First-principles data

Ba2ZnAsBi in Ima2
functional: PBE+D3
remark: doubtful: it includes the strain energy of another functional's geometry
energy of formation: -0.8 eV/atom